- tetragonal RuSi2 (I4/mcm), fixed CoSi2 cell: r²SCAN mean distance to the closest neighbouring atom 2.325 Å, mean bond length between the Ru site and its 10 nearest neighbours 2.397 Å
- tetragonal SnCs2ClBr5 (I4mm), fixed Cs2GeClBr5 cell: HSE mean distance to the closest neighbouring atom 2.855 Å, mean bond length between the Sn site and its 6 nearest neighbours 2.587 Å
- orthorhombic Ag3Cd2 (Immm), uniaxial ε_[001] = -4.5%, ε⊥ = 0: r²SCAN mean distance to the closest neighbouring atom 2.832 Å, d_min(Cd–first shell) 2.826 Å, distance from Cd to its farthest first-shell neighbor 2.984 Å
- PtSe2I6 (P-1), on the lattice of PtSe2Br6: rVV10 mean distance to the closest neighbouring atom 2.561 Å, mean distance between the I site and its first-shell neighbors 2.612 Å
- rhombohedral BiK2LiCl6 (R3), fixed LiAg2BiCl6 cell: r²SCAN mean distance to the closest neighbouring atom 2.548 Å, mean bond length between the K site and its 6 nearest neighbours 3.113 Å
- ZrO2 (C2/m), on the lattice of TiO2: r²SCAN mean distance to the closest neighbouring atom 1.904 Å, mean distance between the Zr site and its first-shell neighbors 1.980 Å
- PtSi4C4Sn (P3m1), +1.5% biaxial strain in the (11-20) plane, other dimensions held: r²SCAN mean distance to the closest neighbouring atom 1.952 Å, d_min(C–first shell) 1.855 Å, distance from C to its farthest first-shell neighbor 1.975 Å
- TaNb2TiN4 (P3m1), on the lattice of TaNb2VN4: r²SCAN mean distance to the closest neighbouring atom 2.183 Å, mean bond length between the Ti site and its 6 nearest neighbours 2.161 Å
- trigonal VHfS2Te2 (P-3m1), fixed HfSnS2Te2 cell: rVV10 mean distance to the closest neighbouring atom 2.714 Å, mean bond length between the V site and its 6 nearest neighbours 2.521 Å
- cubic SnNiCuSc (F-43m), fixed ScPtNiSn cell: r²SCAN mean distance to the closest neighbouring atom 2.775 Å, mean bond length between the Cu site and its 8 nearest neighbours 2.775 Å
- Al4AsSb3 (P-4m2), +2% uniaxial strain along [100], other dimensions held: r²SCAN mean distance to the closest neighbouring atom 2.620 Å, d_min(Sb–first shell) 2.664 Å, distance from Sb to its farthest first-shell neighbor 2.683 Å
- V2Mn3Al (Cmmm), +1.6% uniaxial strain along [100], other dimensions held: r²SCAN (remark: doubtful) mean distance to the closest neighbouring atom 2.595 Å, d_min(Mn–first shell) 2.568 Å, distance from Mn to its farthest first-shell neighbor 3.055 Å
- Hf2MnAu (P4/mmm), on the lattice of Hf2MoAu: r²SCAN mean distance to the closest neighbouring atom 2.864 Å, mean bond length between the Mn site and its 8 nearest neighbours 2.827 Å
- Cd2Zn3Se3Te2 (R3m), +1% biaxial strain in the (11-20) plane, other dimensions held: r²SCAN mean distance to the closest neighbouring atom 2.571 Å, d_min(Te–first shell) 2.638 Å, distance from Te to its farthest first-shell neighbor 2.823 Å
- rhombohedral CaSb2SnO6 (R3), sheared by +1.5% between the [1-100] and [0001] axes: GGA-PBEsol mean distance to the closest neighbouring atom 2.054 Å, d_min(O–first shell) 2.020 Å, distance from O to its farthest first-shell neighbor 2.212 Å
- trigonal Ge4PbC3 (P3m1), fixed Ge4SnC3 cell: r²SCAN mean distance to the closest neighbouring atom 1.973 Å, mean bond length between the Pb site and its 3 nearest neighbours 2.221 Å
- monoclinic CuCrTe4 (P2/m), fixed CrAuTe4 cell: r²SCAN mean distance to the closest neighbouring atom 2.683 Å, mean bond length between the Cu site and its 4 nearest neighbours 2.592 Å
- hexagonal SnV4N2O (P-6m2), fixed Ti4SnN2O cell: r²SCAN mean distance to the closest neighbouring atom 2.171 Å, mean distance between the V site and its first-shell neighbors 2.098 Å
- SrNiAuZn (R3m), on the lattice of SrNiCuZn: r²SCAN mean distance to the closest neighbouring atom 2.614 Å, mean bond length between the Au site and its 6 nearest neighbours 2.582 Å
- Pb2In2O5 (P4/mmm), on the lattice of Ba2In2O5: HSE mean distance to the closest neighbouring atom 2.274 Å, mean distance between the Pb site and its first-shell neighbors 2.975 Å
- cubic PtZr3 (Pm-3n), fixed Ti3Pt cell: r²SCAN mean distance to the closest neighbouring atom 2.585 Å, mean bond length between the Zr site and its 14 nearest neighbours 2.918 Å
- cubic Al3CdN (Pm-3m), fixed CdSc3N cell: GGA-PBEsol mean distance to the closest neighbouring atom 2.391 Å, mean bond length between the Al site and its 2 nearest neighbours 2.208 Å
- hexagonal TiTaSi (P-62m), fixed ZrTiSi cell: r²SCAN mean distance to the closest neighbouring atom 2.671 Å, mean bond length between the Ta site and its 11 nearest neighbours 2.974 Å
- CaAl (Cmcm), on the lattice of SrAl: GGA-PBEsol mean distance to the closest neighbouring atom 3.028 Å, mean bond length between the Ca site and its 7 nearest neighbours 3.442 Å
- monoclinic ordered InSe0.25S0.75 (Cm), biaxially strained by +1% in the (100) plane, cell otherwise fixed: r2SCAN+D3(BJ) mean distance to the closest neighbouring atom 2.549 Å, d_min(S–first shell) 2.529 Å, distance from S to its farthest first-shell neighbor 2.543 Å
- trigonal AlGa3P2Sb2 (P3m1), fixed Ga3AlP2As2 cell: r²SCAN mean distance to the closest neighbouring atom 2.347 Å, mean bond length between the Sb site and its 4 nearest neighbours 2.497 Å
- monoclinic CdMgTeS (Pm), sheared by +5.4% between the [001] and [010] axes: HSE mean distance to the closest neighbouring atom 2.572 Å, d_min(S–first shell) 2.458 Å, distance from S to its farthest first-shell neighbor 2.696 Å
- TaNb2S2Se4 (P3m1), on the lattice of TaPt2S2Se4: r2SCAN+rVV10 mean distance to the closest neighbouring atom 2.563 Å, mean bond length between the Nb site and its 6 nearest neighbours 2.587 Å
- cubic ordered NiSn1.25Ge0.75 (P-43m), uniaxial ε_[001] = +2.4%, ε⊥ = 0: r²SCAN mean distance to the closest neighbouring atom 2.619 Å, d_min(Sn–first shell) 2.588 Å, distance from Sn to its farthest first-shell neighbor 2.681 Å
- tetragonal ZnCaAsN (P4/nmm), fixed CaNiAsN cell: r²SCAN mean distance to the closest neighbouring atom 2.040 Å, mean bond length between the Zn site and its 8 nearest neighbours 2.501 Å
- cubic ZnRa2SeO6 (Fm-3m), fixed Ra2ZnTeO6 cell: r²SCAN mean distance to the closest neighbouring atom 2.125 Å, mean bond length between the Se site and its 6 nearest neighbours 1.873 Å
- monoclinic PtV (P21/m), fixed VNi cell: r²SCAN mean distance to the closest neighbouring atom 2.479 Å, mean bond length between the Pt site and its 12 nearest neighbours 2.551 Å